{"formula": "pristine cobalt (0001) substrate", "case": "C atom (bonded to 3 H and N; one of 3 alike) of intact adsorbed NMe3, areal coverage of 1.19 per square nanometer", "xc": "r²SCAN+rVV10", "shortest C–H bond [Å]": 1.09, "largest bond length d(C–H) [Å]": 1.10, "d(C–N) [Å]": 1.47, "height h above the top non-H atom of the adsorbate-free slab [Å]": 3.0}
{"formula": "bond-breaking step SiCl2OCH(CH3)2* → CH3CH(CH3)O* + SiCl2* on C54-TiSi2(131) (a < b < c) terminated in Si/Ti", "xc": "optB88-vdW//rev-vdW-DF2", "remark": "the same calculation in rev-vdW-DF2 missed its lab check; the saddle has no imaginary mode on a rigid slab; the barrier may be too low, as DFT didn't follow the whole path", "activation energy (E_a) relative to the adsorbed reactant state [eV]": 0.56}
{"formula": "NH3-mediated Ge–Si bond hydrolysis in GeH(OH)2–SiH3 (SiGe cluster model) in water", "case": "associative attack at 1 molar etchant, with 3 more water molecules included explicitly", "xc": "ωB97M-V/SMD//B3LYP-D4", "remark": "this method missed its lab check; ωB97M-V's barriers for Ge and SiGe are far above those from measured etch rates", "activation free energy at 25 °C (largest rise from the reactants or any earlier minimum) [kJ/mol]": 119.6, "log10(k_Eyring/s⁻¹) per bond at 25 °C with 1 mol/L etchant": -8.2, "log10 of the dilute-limit bimolecular TST rate constant per bond in M⁻¹ s⁻¹ at 25 °C": -8.2}
{"formula": "TaN(001)/amorphous SiO2/TaN(001) with an excess of 4.0 O atoms nm⁻²", "case": "N atom (bonded to 6 Ta at 2.19 to 2.32 Å; 3.2 Å from the defect's centre; 2.2 Å into the electrode from the electrode's outer plane) at an N vacancy (4.4 Å into the electrode from the electrode's outer plane) in a stack", "xc": "LAK ΔSCF on r²SCAN geometries", "remark": "atoms' shifts narrowly missed their lab check; one small model of the interface", "N 1s core-level shift relative to the same atom in the defect-free structure [eV]": -0.62}
{"formula": "amorphous GeSe", "case": "reaction Ge-Se + HF → Ge-F + H-Se of one molecule with one Ge-Se bond, at one 2.4 Å bond picked for a low product, with the attacked Ge bonded to 4 Se, and the leaving Se to 2 Ge at an angle of 94° to the bond, with the molecule beside it, before it reacts", "xc": "r²SCAN+rVV10", "remark": "a learned potential made the glass", "separation between the Ge under attack and the departing Se [Å]": 2.39, "distance between the attacked Ge and the F of the molecule [Å]": 3.41, "F(molecule)–H(transferred) distance [Å]": 0.97, "internuclear distance r from the migrating H to the leaving-group Se [Å]": 3.30}
{"formula": "amorphous Ga2O3", "case": "O atom (neighbours Ga at 1.75 Å (which has 4 O), Ga at 1.80 Å (4 O); 2.48 Å from the defect) at an O vacancy holding two H (charge 0; as two H on metals; the missing O was bonded to 3 Ga; nearest metals Ga at 1.9 Å, Ga at 2.2 Å, Ga at 2.6 Å, Ga at 2.7 Å and Ga at 2.9 Å)", "xc": "LAK on r²SCAN geometries", "remark": "such values missed their lab check; a learned potential made the glass", "¹⁷O quadrupolar coupling constant C_Q [MHz]": -6.25, "asymmetry parameter η of the electric field gradient tensor": 0.76}
{"formula": "cleavage of Si2Cl6* into SiCl2SiCl3* and Cl* on the (111) face of Ni/Si-terminated NiSi predosed with 1.3 iPr-amd per square nanometre", "case": "1.54 nm² cell, iPr-amd: N,N'-diisopropylacetamidinate", "xc": "harmonic transition-state theory on rev-vdW-DF2", "remark": "this method missed its lab check on clean surfaces' barriers; may be too fast, as any rise to the separated fragments isn't counted", "log10 of the rate constant of the forward reaction in s⁻¹ at 200 °C": 8.3, "log10 of the rate constant of the forward reaction in s⁻¹ at 300 °C": 9.2, "log10 of the rate constant of the forward reaction in s⁻¹ at 400 °C": 9.9, "log10 of the reactive uptake coefficient at 300 °C, excluding site blocking by the layer": -2.6}
{"formula": "F-terminated α-Al2O3(0001) (15.3 F/nm²)", "case": "reaction Al* + 3 F* + N2H4(g) → Al vacancy + AlF3(N2H4)(g) at a top Al atom (originally bonded to 3 O and 3 F), 1.37 nm² supercell", "xc": "ωB97M-V//r²SCAN+rVV10", "remark": "not checked against measurements", "ΔE_overall per atom removed [eV]": 2.86}